Computed values

Within LAK on r2SCAN geometries, a Zn atom (bonded to 4 O at 1.97 to 1.99 Å) in InGaZnO$_4$ (amorphous, quench rate = 3 K/ps) (defect-free, quenched sample 2) (remark: such values missed their lab check; a learned potential made the glass) is found to have a ⁶⁷Zn quadrupole coupling constant (C_Q) of -6.4 MHz. a 5-layer stack of BN in Ab Ca Bc Cb Ba stacking (sites lettered from the bottom, anions in capitals) was studied in r2SCAN+rVV10 (remark: not checked against measurements), where its avg. ESP at layer 2 atoms minus avg. ESP at layer 1 atoms (bottom-up numbering) equals -93.9 mV, its sheet density of electrons donated by layer 1 to layer 2 above equals 2.94 ×10¹² cm⁻², its avg. ESP at layer 3 atoms minus avg. ESP at layer 2 atoms (bottom-up numbering) equals -119.5 mV, its sheet density of electrons donated by layer 2 to layer 3 above equals 3.22 ×10¹² cm⁻², its avg. ESP at layer 4 atoms minus avg. ESP at layer 3 atoms (bottom-up numbering) equals -1.9 mV and its sheet density of electrons donated by layer 3 to layer 4 above equals 0.00 ×10¹² cm⁻². the reaction 12/7 Ni2Si(s) + NiCp2(g) → 1/7 Ni31Si12(s) + 15/2 C(s) + 5/2 CH4(g) was studied in rev-vdW-DF2 (remark: this method missed its lab check, putting depositions too far uphill), where its reaction energy (electronic) equals -5.71 eV, its Gibbs free energy change at 200 °C for gaseous reactants and products each at 1 bar equals -6.38 eV, its Gibbs free energy change at 300 °C for gaseous reactants and products each at 1 bar equals -6.51 eV and its Gibbs free energy change at 400 °C for gaseous reactants and products each at 1 bar equals -6.63 eV. Within scalar-relativistic Hartree-Fock, a free pair of neutral sulfur and strontium atoms (lowest electronic state found, classical scattering by the repulsive part of the potential, by centre-of-mass energy) (remark: not checked against measurements) is found to have a σ$_{MT}$(E = 100 eV) of 4.19 Å², a σ$_{MT}$(E = 300 eV) of 2.44 Å², a σ$_{MT}$(E = 1000 eV) of 1.15 Å² and a σ$_{MT}$(E = 3000 eV) of 0.544 Å².